Calculated properties

MS2 predicts that cubic beryllium selenide (BeSe2) in Pa-3, cubic (remark: doubtful: it includes the strain energy of another functional's geometry) has a formation energy of -0.4 eV per atom.
PBEsol predicts that a neutral O monovacancy (next to 1 Ta) in monoclinic iron(II) tantalate in C2/m, monoclinic (36-site supercell) has a theoretical widest gap in the density of states around EF of 0.437 eV and a theoretical energy gap between occupied and unoccupied states of 0.000 eV.
PBEsol gives the (010) surface plane of monoclinic ordered La2Br2.5Cl0.5 in C2/m, monoclinic (film thickness 4.0 Å) a theoretical lowest direct bandgap of 0.284 eV.
PBEsol+DMFT gives the (10-10) surface plane of trigonal Co-Ni-Ga compound Co2NiGa3 in P-3m1, trigonal (film thickness 3.5 Å) a maximum long-time d-shell magnetic moment in the paramagnetic phase of 0.994 μB, a largest unscreened (instantaneous) d-shell local moment of 1.649 μB and a m*/m_band of 2.257.